Calculated properties

| Crystal | Space group | Method | Remark | Ca3GaO–Ba3GaO mixing energy (Pm-3m endmembers as reference) [meV per atom] |
|---|---|---|---|---|
| Ga2CaBa5O2 | I4/mmm | DFT-HSE06 | doubtful: the cell and its end members may not have kept one structure | 14.40 |